First-principles data

Crystal & Space group & Theory & Remark & Hole mass (harmonic mean over directions) [m_e] \\
\hline
Ag2SbOF5 & Imm2 & r2SCAN+D3(BJ) & doubtful & 8.912 \\
GaYO2S & P4mm, #99 & LMBJ & - & 0.994 \\